DFT results

N12 predicts that Hf2PbC [P63/mmc] (+1.5% biaxial strain in the (0001) plane, other dimensions held) has a calculated E_g of 0.00 eV.

RS-DDH+SOC predicts that CdPb₃SSe₃ [Cm, no. 8] has a calculated E_g of 0.70 eV.

GGA-PBEsol predicts that PbRuTeO6 [P312] (at 5 GPa) has a calculated E_g of 0.00 eV.

HSE06 gives AuPt [P4/nmm, no. 129] (superlattice with 4/4 periodicity) a calculated E_g of 0.00 eV. Experiment gives Au0.5Pt0.5 (alloy) a band gap of 0 eV (metallic, no gap).

GGA-PBEsol predicts that Zr₂Sc₂Si₃GeAs₄ [Fmm2, no. 42] has a calculated E_g of 0.00 eV.

HSE06 gives HfBa₆O₈ [Fm-3m, no. 225] a calculated E_g of 3.84 eV.

HSE06 gives Hg₂CuBS₄ [I-4, no. 82] a calculated E_g of 1.35 eV.

HSE12s+SOC gives IrPtMo₅Nb [Pmm2, no. 25] a calculated E_g of 0.00 eV.

GGA-PBEsol predicts that GaGeO3 [P-31m] (-2.4% uniaxial strain along [11-20]) has a calculated E_g of 2.32 eV.

HSE06 gives CdZnS2 [R3m] a calculated E_g of 2.45 eV.

rev-vdW-DF2 gives Sn₄Se₇S [R3m, no. 160] (remark: doubtful: the gap is so narrow that the bands may be crossed or inverted) a calculated E_g of 0.12 eV.

rVV10 predicts that ZrHfSe₄ [C2/m, no. 12] has a calculated E_g of 0.30 eV.

MS-B86bl predicts that Zr₂HfN₂ [Immm, no. 71] has a calculated E_g of 0.00 eV.

HISS predicts that Cu₄Ti₃ [I4/mmm, no. 139] (uniaxially strained by +1% along [001], zero transverse strain) has a calculated E_g of 0.00 eV.

mBJ gives SnCdLi₂Te₄ [I-42m, no. 121] a calculated E_g of 1.45 eV.

HISS gives Cs2GeCl5Br [I4mm] (+1.6% uniaxial strain along [110], other dimensions held) a calculated E_g of 3.87 eV.

HSE06 gives rutile SnO2 [P42/mnm] (-3% uniaxial strain along [110]) a calculated E_g of 2.98 eV. In experiments on SnO2 (P42/mnm), the band gap is 3.7 eV (n-type).

vdW-DF2 predicts that CuPdV₃ [Fmm2, no. 42] has a calculated E_g of 0.00 eV.

r²SCAN gives Al₅Ru₃ [Amm2, no. 38] (in the Ag₃Al₅ lattice) a calculated E_g of 0.00 eV.

GW (G0W0@r2SCAN) predicts that Cu2AlBSe4 [I-4] (-1.5% uniaxial strain along [001]) has a calculated E_g of 2.23 eV.

HSE06 gives ZnSrS₂O₈ [P-3m1, no. 164] a calculated E_g of 6.95 eV.

r²SCAN predicts that NbTa [Cmmm, no. 65] has a calculated E_g of 0.00 eV.

WC gives K₂Ca₂SbBi [P4mm, no. 99] a calculated E_g of 1.17 eV.

GGA-PBEsol predicts that BaGeS2 [Pm] has a calculated E_g of 1.02 eV.

DSH gives Sr₅AsP₇ [Cm, no. 8] a calculated E_g of 1.88 eV.

SCAN0 predicts that NbAlO₄ [P2/c, no. 13] has a calculated E_g of 5.84 eV.

LDA predicts that Ir₃Mn [P4/mmm, no. 123] (biaxial ε_∥ = +1.5%, (110) plane) (remark: not the ground state) has a calculated E_g of 0.00 eV.

HSE06 gives SnInPdBa [R3m, no. 160] a calculated E_g of 0.00 eV.

HISS predicts that Ra2Fe4AsP3 [Amm2] has a calculated E_g of 0.00 eV.

vdW-DF3-opt2 predicts that Ta₃Nb [P4₂/mmc, no. 131] (in the NbW₃ lattice) has a calculated E_g of 0.00 eV.

HSE06 gives Ag₈CuCo [Cmmm, no. 65] (in the CoCuPt₈ lattice) a calculated E_g of 0.00 eV.

HISS predicts that Pt₂Mo [Immm, no. 71] (biaxial ε_∥ = -0.8%, (100) plane) has a calculated E_g of 0.00 eV.